formula	system	functional	remark	result
Sb in place of one Si atom 2.5 Å below the Si-terminated tetragonal WSi2(112) surface	-	RPBE on rescaled rev-vdW-DF2 geometries	the same calculation in rev-vdW-DF2 missed its lab check on pure metals; metastable, as a structure with a displaced host atom lies lower	E$_{form}$(Sb_Si) with respect to SbH$_3$(g) − 3/2 H$_2$(g) and solid Si 1.34 eV; energy of segregation from the corresponding site 4.4 Å deep to this site (negative if favorable) 0.25 eV
Ga filling a single Rh vacancy 3.3 Å beneath the MnP-type RhSi(011) surface with Si termination	axes b < a < c	r2SCAN+rVV10 on rescaled rev-vdW-DF2 geometries	the same calculation in rev-vdW-DF2 missed its lab check on pure metals; a whole plane shifted sideways, so it may depend on the slab's size	E$_{form}$(Ga_Rh) with respect to GaH$_3$(g) − 3/2 H$_2$(g) and solid Rh 0.59 eV